Simulation summary

| crystal | symmetry | method | Debye temperature from elastic constants [K] |
|---|---|---|---|
| Hf2Sn intermetallic | Cmmm | PBEsol | 250.8 |
| AsGa4PSb2 | Amm2 | PET-OMAD-S (machine-learned potential) | 288.4 |
| tungsten titanium carbide (W4TiC5) | Amm2 | PBEsol | 621.8 |
| Mg2ZnCdTi2O8 | Imm2 | PBE0 | 549.2 |
| La3AsO6 | R-3 | PBEsol | 335.8 |
| Al2BiPTe4 | P2/m | PBEsol | 191.2 |
| AsSbSr2Zn | P21/m | PBEsol | 200.8 |
| CCuNSe | R3m | vdW-DF-cx | 214.7 |